| crystal | functional | length of the new platinum–bromine bond in the first reaction product [angstrom] | Pt–Br Mayer bond order in the first product (new bond) | partial atomic charge (Hirshfeld) on Pt in product 1 [e] | length of the newly formed H–C bond in the second product [angstrom] | Mayer bond order of the new H-C bond in the second product |
|---|---|---|---|---|---|---|
| gas-phase protolysis Pt(MeCp)(CH3)3 + HBr → Pt(MeCp)(CH3)2Br + CH4 | ωB97X-D3(BJ) | 2.44 | 0.75 | 0.48 | 1.10 | 1.00 |